Computed values

- Fe17O18 (P-1): r²SCAN+U B/G 2.57, P-wave velocity VP 6.66 km/s, transverse speed of sound 3.37 km/s, Debye velocity 3.78 km/s, characteristic Debye temperature Θ 516 K, minimum lattice contribution to the thermal conductivity 1.6 W/(m K)
- Fe₂Ca₂Ge₂N (C2/m, #12): r2SCAN (remark: metallic, and in good metals electrons carry most of the heat) B/G 1.58, P-wave velocity VP 5.46 km/s, transverse speed of sound 3.20 km/s, Debye velocity 3.55 km/s, characteristic Debye temperature Θ 411 K, minimum lattice contribution to the thermal conductivity 1.0 W/(m K)
- AlGa₄Pd (I4/mcm, #140): r2SCAN (remark: metallic, and in good metals electrons carry most of the heat) B/G 1.85, P-wave velocity VP 4.88 km/s, transverse speed of sound 2.73 km/s, Debye velocity 3.04 km/s, characteristic Debye temperature Θ 353 K, minimum lattice contribution to the thermal conductivity 0.88 W/(m K)
- ScAsO₄ (Cmcm, #63): r2SCAN B/G 1.66, P-wave velocity VP 6.27 km/s, transverse speed of sound 3.62 km/s, Debye velocity 4.02 km/s, characteristic Debye temperature Θ 513 K, minimum lattice contribution to the thermal conductivity 1.4 W/(m K)